Computed values

crystal & symmetry & case & functional & remark & result \\
\hline
Mg10V2O13 & P-1 & - & r2SCAN & - & volume per atom 10 Å³ per atom \\
hexagonal TaLa$_3$Se$_3$S$_4$ & P6$_3$ & (10-10)-oriented surface & r2SCAN & - & surface energy σ 0.4 J m-2 \\
Cd4Zn4SeS7 & P1 & - & r2SCAN+rVV10 & - & net magnetic moment μ 0.0 μB per atom \\
K2BaSiTe4 & I-42m & (110) surface & r2SCAN+rVV10 & may be polar & surface energy σ 0.6 J m-2 \\
trigonal CsK$_2$Sc$_9$Te$_{12}$ (cesium potassium scandium telluride) & P-3m1 & - & r2SCAN+rVV10 & - & surface energy of the most stable facet and termination 0.45 J m-2; work function Φ for the most stable facet and termination 1.85 eV \\
cubic Ho$_3$Sb$_5$O$_{12}$ & I-43m & - & r2SCAN & - & formation energy from the elements -2.4 eV/atom \\
tetragonal CsIr$_2$Ge$_2$ (cesium iridium germanide) & I4/mmm & (001)-oriented surface, slab: large & BEEF-vdW, on RPBE's structures & - & adsorption energy ΔE_H calculated with the BEEF-vdW functional -0.29 eV; BEEF-vdW adsorption energy of CO -0.94 eV; BEEF-vdW adsorption energy difference E$_{ads}$(H) − E$_{ads}$(CO) 0.65 eV \\
orthorhombic Zr-Pd-Au compound ZrPdAu & Pnma & (001)-oriented surface & the study of adsorption in HSE06+D4 (starting from r2SCAN's structures) & - & ΔE$_{ads}$ of H (HSE06-D4) -0.72 eV; adsorption energy E$_{ads}$ of OH calculated using HSE06 with the D4 dispersion correction -1.24 eV; HSE06+D4 adsorption energy difference ΔE_H* − ΔE_OH* 0.53 eV \\